DFT results

Calculations on Sr2ZnAs2 [Ibam, no. 72] with r2SCAN+rVV10 yield a calculated direct band gap of 1.14 eV.
Calculations on Li2NpTe3 [C2/m, no. 12] with HSE06 yield a calculated direct band gap of 1.49 eV.
Calculations on Rb3Ba2NpO6 [C2/m] with r2SCAN yield a calculated direct band gap of 1.20 eV and a calculated band gap including spin-orbit coupling of 0.94 eV.
Calculations on K2Sn2S5 [C2/c, no. 15] with HSE06 yield a calculated direct band gap of 2.62 eV, a calculated band gap including spin-orbit coupling of 2.40 eV and a calculated minimum vertical band gap in the presence of SOC of 2.62 eV. When it is measured, the band gap is 2.36 eV (monoclinic).